First-principles data

According to LDA, a 2D sheet of 3R-WS2 (space group R3m) (3 layers) (remark: doubtful) has an electron effective mass m* of 0.30 m₀.
According to PBE+D3(BJ), a 2D sheet of Ga2SeS (space group Cm) (4 layers) has an electron effective mass m* of 0.19 m₀.
According to PBE+U, Ba2SrHfTi2O9 (space group Cmmm) has an electron effective mass m* of 0.71 m₀.
According to r2SCAN, Sc4O3S3 (space group R32) has an electron effective mass m* of 1.94 m₀.
At the optB86b-vdW level, Mo2SSe3 (space group P21/m) (remark: doubtful) shows an electron effective mass m* of 0.55 m₀.
According to vdW-DF-C09, Al8P3As2Sb3 (space group Pm) has an electron effective mass m* of 0.29 m₀.
In experiments on In2O3 (cubic, Ia-3), the electron mass is 0.3 m_e. At the PBEsol level, In2O3 (space group Pbcn) shows an electron effective mass m* of 0.13 m₀.
According to PBE, W2Se3Te (space group C2/m) (remark: doubtful) has an electron effective mass m* of 0.57 m₀.
According to LDA, In2AlGaP3As (space group Amm2) has an electron effective mass m* of 0.09 m₀.
According to r2SCAN, Sc3B2Al3N8 (space group Pm) has an electron effective mass m* of 0.43 m₀.
According to revTPSS, Sc2In2Al3GaO12 (space group R3) has an electron effective mass m* of 0.35 m₀.
At the PBE level, a 2D sheet of Al5InGa2Se8 shows an electron effective mass m* of 0.54 m₀.
According to WC, HfGeTiSiO8 (space group I-4m2) has an electron effective mass m* of 0.38 m₀.
According to r2SCAN+rVV10, LiAgMgC2O6 (space group P1) has an electron effective mass m* of 0.85 m₀.
According to LDA, AlIn3O6 (space group R3) has an electron effective mass m* of 0.19 m₀.
At the PBE level, SiGeCO6 (space group P2) shows an electron effective mass m* of 0.67 m₀.
According to PBE, a 2D sheet of Hf3ZrSe6S2 has an electron effective mass m* of 0.34 m₀.
At the PBE level, Al12SbP3As8 (space group Cm) (remark: doubtful) shows an electron effective mass m* of 0.33 m₀.
At the rev-vdW-DF2 level, a 2D sheet of CrSiTe3 (space group R-3) (1 layer) shows an electron effective mass m* of 0.64 m₀.
At the PBE level, TiSiO4 (space group C2) (remark: doubtful) shows an electron effective mass m* of 6.35 m₀.
According to PBE, ScAlO3 (space group R3c) (remark: doubtful) has an electron effective mass m* of 2.72 m₀.
According to rev-vdW-DF2, a 2D sheet of HfZr3Se8 (space group P-3m1) (2 layers) has an electron effective mass m* of 0.33 m₀.
According to PBEsol, Ga4Sc2AlInO12 (space group P1) has an electron effective mass m* of 0.31 m₀.
At the PBEsol level, Na2Li2AgCl3Br2 (space group Imm2) shows an electron effective mass m* of 0.41 m₀.